Calculated properties

- Ca2Ga2O5 (Ima2): DFT (r2SCAN) calculated E_g 3.00 eV
- IrCo2NiAl4 (#47), -1.5% (001) biaxial strain: DFT-PBE magnetic moment 0.07 Bohr magnetons per atom